Computed values

1. gamma-manganese dioxide (C2/m, #12), (0 0 1) surface, 6.0 Å thick film: SevenNet-0 (machine-learned potential) (remark: not the ground state) surface energy 0.55 J/m2
2. Co$_9$ThSi$_2$ (I4$_1$/amd, #141): PBEsol lattice constant a 9.595 Å, lattice constant c 6.194 Å
3. Ga$_3$Ni$_5$ (Cmmm, #65), Pb$_{\mathrm{Ga}}$ (next to 4 Ga and 8 Ni), 1 of 12 replaced: HSE06 density of states within about 0.4 eV of the Fermi level 0.338 states/eV per atom
4. Mn$_2$MgP$_2$O$_8$F$_2$ (P-1, #2), Si$_{\mathrm{P}}$, 1 of 4 replaced: PBEsol0 theoretical widest gap near the Fermi level 3.466 eV, theoretical gap between filled and empty levels 3.466 eV, net spin moment of the cell 1 μB, largest spin moment on one atom 3.421 μB
5. In$_6$YCa (P4/mmm, #123), Hf$_{\mathrm{Y}}$, 1 of 4 replaced: PBEsol density of states within about 0.4 eV of the Fermi level 0.454 states/eV per atom
6. ordered Sn$_{0.5}$Ge$_{0.5}$Te (Pmc2$_1$, #26), nanosheet, 2 monolayers: LDA (remark: doubtful: the cells may differ in a second way, such as a distortion that only some of them made, so their differences needn't come from the stated change) ionization energy 4.10 eV
7. Y2PdAg (Fm-3m), Pb substituting for Ag, 25% Pb: r2SCAN lattice constant a 7.180 Å, mean distance from the doped site to its 8 nearest neighbours 3.166 Å, change in volume per atom 2.746 %
8. BaScCuSe3 (P21/m), (010) surface, 8.0 Å film: PBEsol ionization energy 4.79 eV
9. CoSb2-type iridium pernitride, Cr$_{\mathrm{Ir}}$, 1 of 16 replaced: r2SCAN (remark: doubtful: the moment doesn't fit the electron count, so bands are partly filled on this k-mesh) theoretical widest gap near the Fermi level 0.317 eV, theoretical gap between filled and empty levels 0.000 eV
10. Cu$_4$Ti (I4/m, #87), (1 0 0) surface, 8.7 Å thick film: r2SCAN work function 4.56 eV
11. Sn$_2$La$_6$NO (Fm-3m, #225), Ga$_{\mathrm{Sn}}$, 1 of 8 replaced: vdW-DF (remark: doubtful: it includes the strain energy of another functional's geometry) substitution energy 0.67 eV
12. Al$_3$Fe$_4$Mn (P4/mmm, #123): r2SCAN (remark: doubtful: it relaxed to a cell whose proportions differ from the given one's by over 8%) density of states within about 0.2 eV of the Fermi level 0.683 states/eV per atom, spin polarisation near the Fermi level -39.00 %, largest spin moment on one atom 3.128 μB
13. Zr$_4$YN$_4$ (I4/m, #87), P$_{\mathrm{N}}$, 1 of 16 replaced: r2SCAN lattice constant a 7.494 Å, lattice constant c 4.622 Å, mean distance from the doped site to its 6 nearest neighbours 2.472 Å, change in volume per atom 2.941 %
14. Al$_4$ScY$_5$ (P4/mmm, #123), (1 1 0) surface, 7.5 Å thick film: r²SCAN+SOC (remark: doubtful: it includes the strain energy of another functional's geometry) surface energy 1.20 J/m2
15. MnSnSe4 (P2/m), sheet, 2 layers: r²SCAN+rVV10 mean distance to the nearest neighbour 2.546 Å, height between the outermost atoms 9.194 Å, mean spacing of the layers 6.148 Å
16. SrSbS$_2$I (P2$_1$/m, #11): PBEsol volume 32.5 Å³/atom